First-principles data

DD-PBE0 on HSE06 geometries run on α-Al2O3, defect pair of a substitutional hafnium impurity at the aluminum site and a missing oxygen atom, charge -1, spin 1, about C1 symmetry, nucleus: Al with 5 O at 1.88 to 2.02 Å, 3.02 Å from the atom with the most spin (remark: the ground state is unsure) finished: quadrupole coupling eQVzz/h of ²⁷Al = -5.66 MHz, net spin on the atom (in its Voronoi cell) = 0.093 electrons
r2SCAN on HSE06 geometries run on 2H-AlN, substitutional selenium impurity at the nitrogen site, charge 0, spin 1/2, about Cs symmetry, nucleus: Al with 3 N at 1.88 to 1.89 Å, 1 Se at 2.36 Å and 2 Al at 2.62 to 2.64 Å, with the most spin (remark: rough, as it's sensitive to the k-mesh) finished: quadrupole coupling eQVzz/h of ²⁷Al = 3.46 MHz